formula  space group  case  functional  remark  result
Y3ONS2  No. 12  substitutional magnesium impurity at the yttrium site (MgY), 4i site at (0.2, 0, 0.67), under the growth conditions most favorable for the defect  r2SCAN with HSE06 band edges  further charges may be stable  formation energy with Fermi level at valence band top (charge 0) 2.30 eV; formation energy with Fermi level at valence band top (charge -1) 3.10 eV
ordered Mg0.75Hg0.25Te  No. 215  tellurium self-interstitial (Te_i), growth conditions most conducive to defect formation  r2SCAN+rVV10 with HSE06 band edges  -  formation energy with Fermi level at valence band top (charge +4) 1.31 eV; formation energy with Fermi level at valence band top (charge +3) 1.08 eV; formation energy with Fermi level at valence band top (charge +2) 0.93 eV; formation energy with Fermi level at valence band top (charge +1) 1.05 eV; formation energy with Fermi level at valence band top (charge 0) 1.69 eV; formation energy with Fermi level at valence band top (charge -1) 4.26 eV